First-principles data

Within optB86b-vdW, 1:2 ordered perovskite Nb2MgBa3O9 is found to have an effective mass of electrons of 0.77 m₀.
HfSiC2 in P3m1 was studied in r2SCAN meta-GGA, where its effective mass of electrons equals 0.72 m₀.
SnZrSSe3 in P3m1 (biaxially strained by -2.4% in the (0001) plane) was studied in DFT (PBEsol), where its effective mass of electrons equals 0.39 m₀.
Within DFT (PBE), Sn2MgO5 in Cmcm is found to have an effective mass of electrons of 0.26 m₀.
Within DFT (PBEsol), ZnBe3Se4 in P-43m is found to have an effective mass of electrons of 0.41 m₀.
Within DFT (PBEsol), CdCu2SiSe4 in I-4 (ε_[001] = +0.5%, uniaxial) is found to have an effective mass of electrons of 0.06 m₀.
Within PW91, AlScYN3 in C2/c (remark: doubtful) is found to have an effective mass of electrons of 0.29 m₀.
Al3ScO6 in P-3m1 (8 GPa) was studied in DFT (PBE), where its effective mass of electrons equals 1.91 m₀.
Within DFT (PBE), HfSc6MgO12 in C2 (biaxially strained by -1.5% in the (001) plane) is found to have an effective mass of electrons of 0.79 m₀.
LiNbO2 in P63/mmc was studied in DFT (PBEsol) (remark: doubtful), where its effective mass of electrons equals 1.69 m₀.
Within mBJ, ZnCl2 in R-3m (lattice fixed to that of MnCl2) is found to have an effective mass of electrons of 0.55 m₀.
Within DFT (PBE), a 2D sheet of AsI3 is found to have an effective mass of electrons of 0.47 m₀.
A 2D sheet of InS (ε_biax = +0.5% in plane) was studied in r2SCAN meta-GGA, where its effective mass of electrons equals 0.38 m₀.
Within GLLB-SC, Ba2BiTaO6 in Pmm2 (+3% uniaxial strain along [001], other dimensions held) (remark: doubtful: the k-points may have missed a band edge, or a crossing of bands) is found to have an effective mass of electrons of 1.27 m₀.
Within DFT (PBEsol), Hf2Sr3O7 in I4/mmm (lattice fixed to that of Sr3Ti2O7) is found to have an effective mass of electrons of 0.44 m₀.
Within r2SCAN meta-GGA, Ti2LaNaO6 in Pmm2 (7.5 GPa) (remark: doubtful) is found to have an effective mass of electrons of 0.62 m₀.
A sheet of CuAlTe2 (+3% uniaxial strain in its plane, at right angles to a shortest lattice vector) was studied in optB88-vdW, where its effective mass of electrons equals 0.20 m₀.
Within AM05, cubic TiBaO3 in Pm-3m is found to have an effective mass of electrons of 0.55 m₀. Measurements on TiBaO3 (P4mm) find an electron mass of 6.5 m_e (n-type).
Within GFN1-xTB (tight binding), GeC7 in P-43m (+0.5% biaxial strain in the (001) plane) is found to have an effective mass of electrons of 0.58 m₀.
Within mBJ, HAlO2 in Cmc21 (biaxially strained by +0.8% in the (010) plane) is found to have an effective mass of electrons of 0.47 m₀.
PbCsBr2I in Amm2 (ε_[100] = +3%, uniaxial) was studied in DFT (PBEsol), where its effective mass of electrons equals 0.20 m₀.
Within DFT (PBEsol), NbTaO5 in Pmn21 (biaxially strained by -1.5% in the (001) plane) is found to have an effective mass of electrons of 0.49 m₀.
SnZrS2Se2 in P-3m1 was studied in rev-vdW-DF2 (remark: doubtful: the gap is so narrow that the bands may be inverted), where its effective mass of electrons equals 0.44 m₀.
In2ScYN4 in P2/m was studied in DFT (PBEsol), where its effective mass of electrons equals 0.28 m₀.